How well do first-principles methods describe Chevrel phase LiMo6Se8 (R-3)?

### Band gap
| source | value | notes |
|---|---|---|
| experiment | 0 eV | a metal, no gap |
| DFT-r2SCAN | 0.00 eV | calculated |
| DFT-HSE06 | 0.00 eV | calculated |